Calculated properties

r2SCAN+D4 run on ordered W0.75Mo0.25S2 in #187 finished: net magnetization = 0.00 μ_B/atom